DFT results

Compound & System & Functional & Remark & Formation energy (against NH3(g) and H2(g)) [eV] & Change in adsorption energy from the clean surface (positive if weaker) [eV] \\
\hline
adsorbed N atom on F-precovered Ru(0001), F precoverage 7.9 × 10¹⁴ cm⁻² & 1.02 nm² surface supercell & r²SCAN+rVV10//rev-vdW-DF2 & the same calculation in rev-vdW-DF2 missed its lab check on clean surfaces & 0.16 & 0.54 \\